Calculated properties

Compound & Space group & System & Theory & Remark & Result \\
\hline
Sn3S2Se3Te & - & sheet & DFT-PBE & - & lattice constant a 3.863 Å; lattice constant b 20.00 Å; mean distance to the nearest neighbour 2.689 Å; height between the outermost atoms 3.528 Å; mean distance from Sn to its 6 nearest neighbours 2.736 Å \\
ordered GaSe$_{0.5}$S$_{0.5}$ & P-3m1 & atomically thin sheet, 3 monolayers & PBE+D3 & doubtful & electron affinity 4.28 eV \\
N$_{2}$TaW & Imm2 & neutral W antisite on the Ta site ($\mathrm{W_{Ta}}$), 32 atoms per supercell & DFT-PBE & - & density of states within about 0.4 eV of the Fermi level 0.401 states/eV per atom \\
Zn5S3SeTe & Imm2 & (100) surface, 5.9 Å film & DFT (LDA) & - & calculated band gap 1.33 eV \\